We ran PBEsol on the cation-first AlSb-on-GaInPSb heterojunction at a strain of +0% and found that its magnitude of the barrier strain is 2.78 %. We ran HSE06 multiphonon capture (equal parabolas, linear coupling) plus radiative capture on the Sr center in Al8Ga28N36 and found that its decimal logarithm of the coefficient of hole capture is -8.23 cm³/s. We ran r²SCAN on the (0001) surface of NaNbO2 (P63/mmc) (another cut) (remark: may be polar) and found that its surface energy σ is 1.9 J/m2. When the (001) ordered Li2Hg0.25Cd0.75Cl4 surface (C2/m) is calculated with r²SCAN+rVV10, the VBM depth below vacuum is 7.9 eV. We ran r²SCAN+rVV10 on BeRaSe2 (P21/c) and found that its volume is 27 Å3/atom. When AlGaS3 (Cc) is calculated with HSE06+D3, the formation enthalpy is -1.0 eV/atom. We ran PBE on Re2La (Fd-3m) and found that its formation enthalpy is 0.2 eV/atom. We ran r²SCAN on AuPtRh8 (P4/mmm) and found that its net magnetization is 0.0 Bohr magnetons per atom. When InAlSb2O8 (C2/c) is calculated with r²SCAN, the formation enthalpy is -2.0 eV/atom. We ran r²SCAN on ScWN3 (R-3) and found that its net magnetization is 0.0 Bohr magnetons per atom. When Os2KB2 (I4/mmm) is calculated with r²SCAN, the ρ is 7.90 g/cm3, the ΔE vs. competing phases is 210 meV/atom, the cohesive energy of the solid is 5.89 eV/atom and the density of states at the Fermi level is 0.47 per eV per atom. We ran PBEsol on HfO2: the (−111) surface of monoclinic HfO2 with 4 H added and 1 O removed, structure 71fbc5 and found that its total energy change from the initial state is -0.71 eV.